Simulation summary

Sr2MnMgO2Se2 (Cm) | DFT (r2SCAN) (remark: doubtful) | effective mass of electrons 1.17 m_0
Cu₂HgBr₂I₂ (P1) | DFT (PBEsol) | effective mass of electrons 0.16 m_0
NbNiIrPt (Pmmm) | AM05 (remark: without LO-TO splitting) | highest Γ-point phonon frequency 198 cm^-1
Cu₂GeSSe₂ (Cmc2₁), under biaxial strain of -1.2% in the (010) plane | DFT (r2SCAN) | mean atomic volume 20.1 Å³/atom